First-principles data

Calculations on As4MnNi3Sr2 (P-4m2, #115) with r²SCAN yield a bulk modulus B of 88 GPa.